DFT results

r2SCAN meta-GGA gives rhombohedral Sc₃Co₄Al (R3̄m) a mass density of 5.79 g/cm³, an energy above the convex hull of competing phases of 53 meV atom⁻¹, a cohesive energy of the solid of 4.63 eV per atom and a density of states at the Fermi level of 0.37 per eV per atom.
r2SCAN meta-GGA gives tetragonal VSi₂ (I4/mmm) a mass density of 4.72 g/cm³, an energy above the convex hull of competing phases of 74 meV atom⁻¹, a cohesive energy of the solid of 5.06 eV per atom and a density of states at the Fermi level of 0.38 per eV per atom. Experiment gives VSi2 (hexagonal, P6222) a density of 4.5 g/cm³.